First-principles data

Task: estimate the r²SCAN result for Ca3SeS2 [P-3m1].
Answer: strongest infrared line 218 cm-1, strongest infrared line's intensity 1469 km/mol, total infrared intensity 2404 km/mol and highest polar longitudinal frequency 333 cm-1

Task: estimate the r2SCAN+rVV10 result for Sr2Hf3S8 [C2/m].
Answer: volume 25.2 Å³ per atom